Simulation summary

Au1 Ba6 Hf2 O18 Sc1 Ti2 [No. 71] was studied in r2SCAN meta-GGA, where its shear modulus equals 98 GPa and its Young's modulus equals 245 GPa. monoclinic Nb6C5 [C2/m] (no spin) was studied in r2SCAN meta-GGA, where its shear modulus equals 168 GPa and its Young's modulus equals 412 GPa. F4 O3 Ta1 V1 [No. 9] was studied in r2SCAN meta-GGA, where its shear modulus equals 10 GPa and its Young's modulus equals 23 GPa. Fe2 O6 Os1 [No. 60] was studied in r²SCAN+U, where its shear modulus equals 89 GPa and its Young's modulus equals 232 GPa.